Task: estimate the AM05 result for B<sub>2</sub>Rh (space group Pmmn, #59).
Answer: E<sub>form</sub> -0.14 eV/atom

Q: What does WC give for Hf<sub>6</sub>Pd<sub>4</sub>TiZr (space group I4mm, #107) (remark: doubtful: it includes the strain energy of another functional's geometry)?
A: The E<sub>form</sub> is -0.51 eV/atom.

Task: estimate the HSE result for HfVW2 (space group F-43m).
Answer: E<sub>form</sub> 0.15 eV/atom

Task: estimate the mBEEF result for Ge<sub>3</sub>InNi<sub>4</sub> (space group Im-3m, #229).
Answer: E<sub>form</sub> -0.07 eV/atom

Q: What does HSE give for BIn<sub>2</sub>Pt<sub>2</sub> (space group Immm, #71)?
A: The E<sub>form</sub> is -0.31 eV/atom.

Q: What does SevenNet-l3i5 (machine-learned potential) give for In4Sb3Se (space group Pmm2)?
A: The E<sub>form</sub> is -0.07 eV/atom.

Task: estimate the GGA-PBEsol result for FrLaO<sub>2</sub> (space group P6<sub>3</sub>/mmc, #194).
Answer: E<sub>form</sub> -2.56 eV/atom

Q: What does GGA-PBEsol give for InMg (space group P4/mmm, #123)?
A: The E<sub>form</sub> is -0.12 eV/atom.

Task: estimate the GGA-PBEsol result for Al<sub>2</sub>Bi<sub>2</sub>O<sub>7</sub>Sr (space group R32, #155).
Answer: E<sub>form</sub> -2.26 eV/atom

Q: What does HSE give for AgMg<sub>4</sub>Zr (space group P4/mmm, #123) (remark: doubtful: it includes the strain energy of another functional's geometry)?
A: The E<sub>form</sub> is -0.06 eV/atom.

Q: What does r²SCAN give for magnesium tin nitride (space group I-42d, #122)?
A: The E<sub>form</sub> is -0.48 eV/atom.

Q: What does PET-MAD-S 1.6 (machine-learned potential) give for ZrTa2TiB4 (space group Pmm2)?
A: The E<sub>form</sub> is -0.89 eV/atom.

Task: estimate the GGA-PBEsol result for Li<sub>2</sub>Nb<sub>2</sub>OSe<sub>3</sub> (space group P3m1, #156).
Answer: E<sub>form</sub> -1.31 eV/atom

Task: estimate the PET-OMat-S (machine-learned potential) result for LiTaTe<sub>2</sub> (space group P6<sub>3</sub>/mmc, #194).
Answer: E<sub>form</sub> -0.56 eV/atom

Task: estimate the GGA-PBEsol result for Ag<sub>5</sub>Y (space group F-43m, #216).
Answer: E<sub>form</sub> -0.19 eV/atom

Q: What does r²SCAN give for CMg<sub>2</sub>Rh<sub>6</sub> (space group Fm-3m, #225)?
A: The E<sub>form</sub> is -0.30 eV/atom.

Task: estimate the r²SCAN result for MgRhTiTl (space group F-43m, #216).
Answer: E<sub>form</sub> -0.22 eV/atom

Task: estimate the r²SCAN result for Hg<sub>2</sub>SeTe<sub>2</sub>Zn (space group I-4m2, #119).
Answer: E<sub>form</sub> -0.32 eV/atom

Task: estimate the r2SCAN+rVV10 result for SrNiSi2 (space group R-3m).
Answer: E<sub>form</sub> -0.59 eV/atom

Q: What does r²SCAN give for BrCl<sub>4</sub>INa<sub>2</sub>S (space group I4, #79)?
A: The E<sub>form</sub> is -0.95 eV/atom.

Q: What does r²SCAN give for Mg<sub>3</sub>S<sub>4</sub>Zn (space group R-3m, #166)?
A: The E<sub>form</sub> is -1.44 eV/atom.

Task: estimate the MACE-MPA-0 (machine-learned potential) result for AlCuTe<sub>4</sub>Zn<sub>2</sub> (space group I-42m, #121).
Answer: E<sub>form</sub> -0.43 eV/atom

Q: What does MS1 give for BiMg<sub>2</sub>P<sub>3</sub>Si<sub>2</sub> (space group C2, #5)?
A: The E<sub>form</sub> is -0.28 eV/atom.

Task: estimate the r²SCAN result for Ca<sub>2</sub>Co<sub>3</sub>FeSi<sub>4</sub> (space group C222, #21).
Answer: E<sub>form</sub> -0.49 eV/atom